When a neutral native phosphorus interstitial in AlGaInP3 (space group P1, No. 1) (24-atom cell) is calculated with r2SCAN (remark: doubtful: the moment doesn't fit the electron count, so bands are partly filled on this k-mesh), the computed max. energy gap near E_F is 0.623 eV and the computed gap between the highest occupied and lowest unoccupied levels is 0.000 eV. In the lab, BiNbO4 (phase not stated) shows a density of 7.297 g/cm³ (from XRD lattice parameters). We ran HSE06 on bismuth niobate (space group C2/c, No. 15) and found that its unit cell dimension a is 7.140 Å, its cell parameter along the b axis is 11.24 Å, its c lattice constant is 5.080 Å, its D_calc is 7.745 g/cc, its average distance from each atom to its closest neighbor is 1.966 Å and its ∠(a, c) of the conventional cell is 129.7 degrees. We ran BEEF-vdW on the (001) NiSiW surface (space group Pnma, No. 62) (10.4 Å film) and found that its workfunction is 4.75 eV. We ran HISS on the (100) Cd3S3Se2Zn2 surface (space group Imm2, No. 44) (6.0 Å film) (remark: doubtful: it includes the strain energy of another functional's geometry) and found that its surface energy γ is 0.45 J m⁻². When Tc substituting for Mn in a sheet of Mn2NiO8 (1 in 6) is calculated with HSE06, the electron affinity χ is 6.35 eV. When a slab model of the (001) surface of Sc5Si2Te2 (about 11 Å thick (on the ordered crystal's own axes), with La for the outermost Sc) is calculated with PBEsol, the density of states N(E) averaged over approximately E_F ± 0.2 eV is 0.958 states/eV per atom. When a neutral antimony monovacancy in Ca4SSb2 (space group I-42d, No. 122) (28-atom cell, from the pure elements) is calculated with BLYP (remark: doubtful: it includes the strain energy of another functional's geometry), the energy of formation is 3.51 eV. We ran rVV10 on a 2D sheet of Pt2Se8SnV (space group C2/m, No. 12) (1 layer) and found that its density of states N(E) averaged over approximately E_F ± 0.2 eV is 0.439 states/eV per atom and its highest spin magnetic moment among all atomic sites is 1.165 μ_B. When boron at the germanium position (site 9 of 12) in ordered Sn0.0625Ge0.75Si0.1875 (space group Pm, No. 6) (1 in 24) is calculated with HSE06, the energy of substitution is 1.22 eV. When gallium at the copper position (site 1 of 2) in AlCu3 (space group Pmmn, No. 59) (1 in 24) is calculated with HSE06, the energy of substitution is -0.02 eV. When neutral interstitial argon in I6NbV (space group P-31m, No. 162) (24-atom cell, from the pure elements) is calculated with MACE-MPA-0 (machine-learned potential) (remark: doubtful: it includes the strain energy of another functional's geometry), the energy of formation is 1.12 eV. We ran LDA on a 2D sheet of S4TeZr (space group P2/m, No. 10) (3 layers) and found that its IP is 6.09 eV.